With r2SCAN+rVV10, we obtain for Ga5As3Se3 [Pmm2] (remark: without LO-TO splitting) a top optical phonon of 288 cm-1. Calculations on Bi2GeSe4 [R3m] with r2SCAN+rVV10 (remark: without LO-TO splitting) yield a top optical phonon of 202 cm-1. With r²SCAN, we obtain for ScTaSbO$_6$ [P4$_2$nm] (remark: has imaginary modes; without LO-TO splitting) a top optical phonon of 766 cm-1. Calculations on KTeOF$_3$ [P4$_2$/n] with r²SCAN (remark: without LO-TO splitting) yield a top optical phonon of 708 cm-1. Calculations on RbFeSe$_2$ [C2/c] with r2SCAN+rVV10 (remark: without LO-TO splitting) yield a top optical phonon of 304 cm-1. Calculations on Zr$_2$Pd$_2$AlSb [I$\bar{4}$2d] with r²SCAN (remark: without LO-TO splitting) yield a top optical phonon of 295 cm-1. With r²SCAN, we obtain for Bi2TiO5 [Cmc21] (remark: without LO-TO splitting) a top optical phonon of 863 cm-1. Calculations on C$_8$H$_8$Br$_2$CoN$_2$S$_2$ [C2/c] with r2SCAN+rVV10 (remark: without LO-TO splitting) yield a top optical phonon of 3478 cm-1. Calculations on Sr3Te2S [I4/mmm] with r2SCAN+rVV10 (remark: without LO-TO splitting) yield a top optical phonon of 216 cm-1. With r²SCAN, we obtain for Ba$_2$TaN$_3$ [Cmcm] (remark: has imaginary modes; without LO-TO splitting) a top optical phonon of 992 cm-1. With r2SCAN+U, we obtain for Sr$_3$MnHf$_2$O$_9$ [P$\bar{3}$m1] (remark: has imaginary modes; without LO-TO splitting) a top optical phonon of 866 cm-1. Calculations on BaPdTeO6 [P312] with r²SCAN (remark: without LO-TO splitting) yield a top optical phonon of 669 cm-1. With r2SCAN+U, we obtain for Cs$_2$CoSiO$_4$ [Cmc2$_1$] (remark: without LO-TO splitting) a top optical phonon of 967 cm-1. With r²SCAN, we obtain for NaSn$_2$(PO$_4$)$_3$ [R$\bar{3}$c] (remark: has imaginary modes; without LO-TO splitting) a top optical phonon of 1219 cm-1. Calculations on Rb3FeS3 [Cmce] with r2SCAN+rVV10 (remark: has imaginary modes; without LO-TO splitting) yield a top optical phonon of 373 cm-1. Calculations on SrAs$_2$S$_4$ [Cc] with r2SCAN+rVV10 (remark: has imaginary modes; without LO-TO splitting) yield a top optical phonon of 400 cm-1. Calculations on Sr$_4$N$_2$Se [Cmcm] with r²SCAN (remark: without LO-TO splitting) yield a top optical phonon of 445 cm-1. With r²SCAN, we obtain for LaGa$_6$ [P4/nbm] (remark: has imaginary modes; without LO-TO splitting) a top optical phonon of 270 cm-1. With r²SCAN, we obtain for CuGa$_5$S$_8$ [P$\bar{4}$2m] (remark: without LO-TO splitting) a top optical phonon of 392 cm-1. With r2SCAN+rVV10, we obtain for CuMg$_2$InSe$_4$ [Cm] (remark: without LO-TO splitting) a top optical phonon of 322 cm-1. Calculations on ZnIrTaO$_6$ [P4$_2$nm] with r²SCAN (remark: without LO-TO splitting) yield a top optical phonon of 837 cm-1. Calculations on HgBeTe2 [P-4m2] with r2SCAN+rVV10 (remark: without LO-TO splitting) yield a top optical phonon of 441 cm-1. With r²SCAN, we obtain for Fe$_2$Ni [Cmcm] (remark: without LO-TO splitting) a top optical phonon of 321 cm-1. With r²SCAN, we obtain for ScFe$_6$Ge$_4$ [R$\bar{3}$m] (remark: without LO-TO splitting) a top optical phonon of 327 cm-1.